DFT results

We ran r2SCAN on HSE06 geometries on a complex of boron incorporated on the silicon sublattice and the carbon self-interstitial (B_Si–C_i) in 4H-SiC [P63mc] (4H polytype, charge 0, spin 1/2, on the hexagonal site of Si, about Cs symmetry, nucleus: C with 1 C at 1.52 Å and 3 Si at 1.84 to 1.94 Å, 1.52 Å from the atom with the most spin) (remark: in a test radical the isotropic part was over 25% off the all-electron value) and found that its isotropic ¹³C hyperfine coupling a is -22.3 MHz and its axial ¹³C hyperfine coupling b (A∥ = a + 2b) is -0.69 MHz.